Computed values

Bi₂MoO₆ (space group P4₂/mnm, No. 136), Sn substituting for Bi, doped with 25% tin | r2SCAN meta-GGA (remark: doubtful: the moment doesn't fit the electron count, so bands are partly filled on this k-mesh) | net spin magnetic moment per cell: 0.875 μB | maximum local spin moment: 0.500 μB